Within r2SCAN shifted to the HSE06 gap, Nb₂MgRa₃O₉ [#164] is found to have a threshold energy for direct absorption of 1 per micrometer of 4.50 eV, a theoretical onset–gap separation (E_onset − E_gap) of 0.20 eV, a threshold energy for direct absorption of 10 per micrometer of 4.76 eV, a linear absorption coefficient (direct transitions, 589 nm) of 0.00 per μm and a theoretical maximum power conversion efficiency of a 0.5 μm thick solar cell from direct absorption of 0.0 %. Na₄KH₅ [#12] was studied in r2SCAN shifted to the HSE06 gap, where its threshold energy for direct absorption of 1 per micrometer equals 4.64 eV, its theoretical onset–gap separation (E_onset − E_gap) equals 0.14 eV, its threshold energy for direct absorption of 10 per micrometer equals 5.16 eV, its linear absorption coefficient (direct transitions, 589 nm) equals 0.00 per μm and its theoretical maximum power conversion efficiency of a 0.5 μm thick solar cell from direct absorption equals 0.0 %. Within r2SCAN shifted to the HSE06 gap, K3PrDy2O6 [C2/m] (remark: 4f levels left out) is found to have a threshold energy for direct absorption of 1 per micrometer of 5.43 eV, a theoretical onset–gap separation (E_onset − E_gap) of 0.12 eV, a threshold energy for direct absorption of 10 per micrometer of 5.62 eV, a linear absorption coefficient (direct transitions, 589 nm) of 0.00 per μm and a theoretical maximum power conversion efficiency of a 0.5 μm thick solar cell from direct absorption of 0.0 %. MnKClF₂ [#123] was studied in r2SCAN+U shifted to the HSE06 gap, where its threshold energy for direct absorption of 1 per micrometer equals 6.24 eV, its theoretical onset–gap separation (E_onset − E_gap) equals 0.87 eV, its threshold energy for direct absorption of 10 per micrometer equals 6.76 eV, its linear absorption coefficient (direct transitions, 589 nm) equals 0.00 per μm and its theoretical maximum power conversion efficiency of a 0.5 μm thick solar cell from direct absorption equals 0.0 %. LiMnTiO4 [C2/c] was studied in r2SCAN+U shifted to the HSE06 gap, where its threshold energy for direct absorption of 1 per micrometer equals 2.88 eV, its theoretical onset–gap separation (E_onset − E_gap) equals 0.20 eV, its threshold energy for direct absorption of 10 per micrometer equals 3.45 eV, its linear absorption coefficient (direct transitions, 589 nm) equals 0.00 per μm and its theoretical maximum power conversion efficiency of a 0.5 μm thick solar cell from direct absorption equals 5.5 %. Zr₃CaK₂O₈ [#160] was studied in r2SCAN shifted to the HSE06 gap, where its threshold energy for direct absorption of 1 per micrometer equals 5.93 eV, its theoretical onset–gap separation (E_onset − E_gap) equals 0.13 eV, its threshold energy for direct absorption of 10 per micrometer equals 6.16 eV, its linear absorption coefficient (direct transitions, 589 nm) equals 0.00 per μm and its theoretical maximum power conversion efficiency of a 0.5 μm thick solar cell from direct absorption equals 0.0 %. Sr3MgGe2O8 [P-3m1] was studied in r2SCAN shifted to the HSE06 gap, where its threshold energy for direct absorption of 1 per micrometer equals 5.84 eV, its theoretical onset–gap separation (E_onset − E_gap) equals 0.19 eV, its threshold energy for direct absorption of 10 per micrometer equals 6.57 eV, its linear absorption coefficient (direct transitions, 589 nm) equals 0.00 per μm and its theoretical maximum power conversion efficiency of a 0.5 μm thick solar cell from direct absorption equals 0.0 %. ZrSnB₂O₆ [#148] was studied in r2SCAN shifted to the HSE06 gap, where its threshold energy for direct absorption of 1 per micrometer equals 4.64 eV, its theoretical onset–gap separation (E_onset − E_gap) equals 0.05 eV, its threshold energy for direct absorption of 10 per micrometer equals 4.70 eV, its linear absorption coefficient (direct transitions, 589 nm) equals 0.00 per μm and its theoretical maximum power conversion efficiency of a 0.5 μm thick solar cell from direct absorption equals 0.0 %.